Calculated properties

At the r2SCAN+rVV10 level, the Na6LiSc14As7S14(0001) surface (space group R3, no. 146) (remark: may be polar) shows a surface energy γ of 0.69 J/m2.

According to r2SCAN, the (111) surface of Li2PdSi (space group F-43m) has a surface energy γ of 0.74 J/m2.